RPBE-D3//r²SCAN+rVV10 run on CH₂ adsorbed on the amorphous SiO₂ surface carrying 4.1 OH per square nanometre, coverage 0.69 per nm², reacted: CH3 (with H from the surface, on O) (remark: the same calculation in r2SCAN+rVV10 missed its lab check; one small patch, and a learned potential made the glass; the surface is metastable, as it has a lower form; other products may be lower) finished: E_ads for reactive adsorption from the gas phase (negative if exothermic) = -3.92 eV